With r²SCAN+rVV10, we obtain for the (11-20) surface of MoRu2Co (space group P-6m2) (8.1 Å film) a surface energy of 2.91 J m⁻².